Computed values

Pt5NiGe2Si2 [Cm], -3% biaxial strain in the (001) plane, other dimensions held
functional: SevenNet-l3i5 (machine-learned potential)
E<sub>strain</sub>: 37.38 meV per atom
average of the two in-plane principal stresses (tension taken as positive): -14.23 GPa

ordered Mg<sub>0.2</sub>Zn<sub>0.8</sub>O [Cm, monoclinic], (100) plane strained biaxially by +1%
functional: rigid-ion Morse (force field)
E<sub>strain</sub>: 1.259 meV per atom
average of the two in-plane principal stresses (tension taken as positive): 1.717 GPa

HfSi<sub>3</sub>O<sub>8</sub> [P2, monoclinic], +1.5% biaxial (001) strain at constant perpendicular cell length
functional: PET-OMat-S (machine-learned potential)
E<sub>strain</sub>: 7.303 meV per atom
average of the two in-plane principal stresses (tension taken as positive): 8.428 GPa

10H-SiC [P3m1, trigonal], uniaxially strained by +2% along [1-100], zero transverse strain
functional: PET-OMAD-S (machine-learned potential)
E<sub>strain</sub>: 5.962 meV per atom
tension-positive uniaxial stress: 9.109 GPa

Ag<sub>3</sub>Ta [Pm-3m, cubic], -1.5% [111] uniaxial strain
functional: EAM (force field)
E<sub>strain</sub>: 2.053 meV per atom
tension-positive uniaxial stress: -2.601 GPa

Ag<sub>3</sub>Li [P6<sub>3</sub>/mmc, hexagonal], (0001) plane strained biaxially by +1%
functional: MS2
remark: doubtful: it includes the strain energy of another functional's geometry
E<sub>strain</sub>: 0.612 meV per atom

CdSnSe<sub>2</sub> [P4/mmm, tetragonal], -1.2% [001] uniaxial strain
functional: PET-OMAD-S (machine-learned potential)
E<sub>strain</sub>: 1.341 meV per atom
tension-positive uniaxial stress: -1.474 GPa

ordered Hf<sub>0.5</sub>Ti<sub>0.5</sub>O<sub>2</sub> [I-4m2, tetragonal], (100) plane strained biaxially by -2%
functional: PBE
E<sub>strain</sub>: 10.72 meV per atom
average of the two in-plane principal stresses (tension taken as positive): -6.753 GPa

ZrS2 [P-3m1], -2.25% biaxial strain in the (0001) plane, other dimensions held
functional: LDA
remark: doubtful: it includes the strain energy of another functional's geometry
E<sub>strain</sub>: 0.109 meV per atom

ordered CdSe<sub>0.5</sub>S<sub>0.5</sub> [P-4m2, tetragonal], uniaxially strained by +2% along [100], zero transverse strain
functional: Stillinger-Weber (force field)
E<sub>strain</sub>: 3.431 meV per atom
tension-positive uniaxial stress: 2.066 GPa

MoNbSe<sub>3</sub>S [P3m1, trigonal], (0001) plane strained biaxially by +3%
functional: PBEsol
remark: doubtful: it includes the strain energy of another functional's geometry
E<sub>strain</sub>: 26.04 meV per atom

CeCu2Ge2 [I4/mmm, #139], biaxially strained by +0.75% in the (001) plane
functional: PET-OMat-S (machine-learned potential)
E<sub>strain</sub>: 0.797 meV per atom
average of the two in-plane principal stresses (tension taken as positive): 0.918 GPa

Ti<sub>3</sub>ZnLa<sub>2</sub>O<sub>10</sub> [I-4m2, tetragonal], (110) plane strained biaxially by -0.8%
functional: PET-OMAD-S (machine-learned potential)
E<sub>strain</sub>: 1.004 meV per atom
average of the two in-plane principal stresses (tension taken as positive): -1.688 GPa

RuPbO<sub>4</sub> [P-42<sub>1</sub>m, tetragonal], (100) plane strained biaxially by -3%
functional: MACE-MPA-0 (machine-learned potential)
E<sub>strain</sub>: 12.29 meV per atom
average of the two in-plane principal stresses (tension taken as positive): -5.109 GPa

ZrTmSb [I4/mmm, tetragonal], uniaxially strained by +3.6% along [110], zero transverse strain
functional: PET-OMat-S (machine-learned potential)
E<sub>strain</sub>: 13.00 meV per atom
tension-positive uniaxial stress: 4.411 GPa

Ge<sub>2</sub>BiSbTe<sub>5</sub> [R3m, rhombohedral], applied [11-20]–[0001] shear of +4.5%
functional: rev-vdW-DF2
E<sub>strain</sub>: 2.332 meV per atom
tangential stress: 0.456 GPa

K2SeBr6 [Fm-3m], +2% uniaxial strain along [111]
functional: PBE
E<sub>strain</sub>: 0.480 meV per atom
tension-positive uniaxial stress: 0.305 GPa

GaIn<sub>6</sub>P<sub>5</sub>As<sub>2</sub> [I4mm, tetragonal], (001) plane strained biaxially by +2.4%
functional: PET-OMat-S (machine-learned potential)
E<sub>strain</sub>: 9.924 meV per atom
average of the two in-plane principal stresses (tension taken as positive): 2.904 GPa

ordered CoGe<sub>0.125</sub>Si<sub>0.875</sub> [R3, rhombohedral], applied [0001]–[1-100] shear of +1.8%
functional: MACE-MPA-0 (machine-learned potential)
E<sub>strain</sub>: 1.349 meV per atom
tangential stress: 2.191 GPa

WS2, sheet, +4.8% biaxial strain in its plane
functional: LDA
E<sub>strain</sub>: 70.63 meV per atom
mean in-plane stress (σ<sub>xx</sub> + σ<sub>yy</sub>)/2 (negative in compression): 7.677 N/m

Sn<sub>2</sub>CdMgO<sub>6</sub> [R3, rhombohedral], applied [11-20]–[0001] shear of +5.4%
functional: MACE-MPA-0 (machine-learned potential)
E<sub>strain</sub>: 4.786 meV per atom
tangential stress: 2.255 GPa

ordered Ge<sub>0.75</sub>Si<sub>0.25</sub>O<sub>2</sub> [C2/m, monoclinic], -1.6% [100] uniaxial strain
functional: PBEsol
E<sub>strain</sub>: 1.504 meV per atom
tension-positive uniaxial stress: -3.300 GPa

Sr2HfTiO6 [Amm2], +3% biaxial strain in the (100) plane, other dimensions held
functional: r2SCAN
E<sub>strain</sub>: 21.55 meV per atom
average of the two in-plane principal stresses (tension taken as positive): 7.934 GPa

Ni3Cu5 [P2/m], +1.5% biaxial strain in the (010) plane, other dimensions held
functional: PBE
E<sub>strain</sub>: 5.303 meV per atom
average of the two in-plane principal stresses (tension taken as positive): 5.036 GPa

ZnGeN<sub>2</sub> [R3m, rhombohedral], (0001) plane strained biaxially by -0.8%
functional: PET-OMAD-S (machine-learned potential)
E<sub>strain</sub>: 1.668 meV per atom
average of the two in-plane principal stresses (tension taken as positive): -2.901 GPa

Ni<sub>3</sub>CoGe<sub>2</sub>Si<sub>2</sub> [P4mm, tetragonal], uniaxially strained by +1.6% along [001], zero transverse strain
functional: SevenNet-0 (machine-learned potential)
E<sub>strain</sub>: 3.374 meV per atom
tension-positive uniaxial stress: 5.202 GPa

C [Fd-3m, cubic], -0.5% [110] uniaxial strain
functional: PBEsol
E<sub>strain</sub>: 0.557 meV per atom
tension-positive uniaxial stress: -5.898 GPa

RuTiSr<sub>2</sub>O<sub>6</sub> [I4/m, tetragonal], -3% biaxial (110) strain at constant perpendicular cell length
functional: SevenNet-0 (machine-learned potential)
E<sub>strain</sub>: 28.60 meV per atom
average of the two in-plane principal stresses (tension taken as positive): -13.48 GPa

SnCu<sub>2</sub>Ag [Pmn2<sub>1</sub>, orthorhombic], (001) plane strained biaxially by -1%
functional: PET-OMAD-S (machine-learned potential)
E<sub>strain</sub>: 1.285 meV per atom
average of the two in-plane principal stresses (tension taken as positive): -1.306 GPa

SiO<sub>2</sub> [P3<sub>1</sub>21, trigonal], +3.6% biaxial (0001) strain at constant perpendicular cell length
functional: r2SCAN
E<sub>strain</sub>: 8.758 meV per atom
average of the two in-plane principal stresses (tension taken as positive): 2.836 GPa

ZrNb<sub>3</sub>CN<sub>3</sub> [Pm, monoclinic], (001) plane strained biaxially by -2.4%
functional: CHGNet 0.3.0 (machine-learned potential)
E<sub>strain</sub>: 13.24 meV per atom
average of the two in-plane principal stresses (tension taken as positive): -7.864 GPa

GaAlCs<sub>2</sub>S<sub>4</sub> [C2, monoclinic], (001) plane strained biaxially by +1.2%
functional: PET-OMat-S (machine-learned potential)
E<sub>strain</sub>: 0.638 meV per atom
average of the two in-plane principal stresses (tension taken as positive): 0.251 GPa